Computed values

HSE06 predicts that a (010)-oriented surface of arsenopyrite-type RuSbTe (top layer SbTe, then 2 Ru, from the bulk band edges) has an ionization energy of 5.12 eV.